First-principles data

Crystal, Theory, Remark, Thermochemical threshold energy at 0 K [eV]
the gas-phase dissociative ionization e⁻ + SnMeCl → SnMe + Cl⁺ + 2 e⁻, PBE0-D3(BJ)//ωB97X-D3(BJ), not checked against measurements, 16.95
gas-phase dissociative ionization e⁻ + InMe(OSiH3) → InMe + SiH3O⁺ (rearranged) + 2 e⁻, PBE0-D3(BJ)//ωB97X-D3(BJ), not checked against measurements, 8.97
the gas-phase dissociative ionization e⁻ + W(NH2) → W⁺ + NH2 + 2 e⁻, ωB97M-V//ωB97X-D3(BJ), not checked against measurements; a ground state's spin is unsure, 11.54
the gas-phase ion-pair formation e⁻ + GeMe(vinyl) → Ge(vinyl)⁺ + CH3⁻ + e⁻, ωB97M-V//ωB97X-D3(BJ), not checked against measurements, 9.47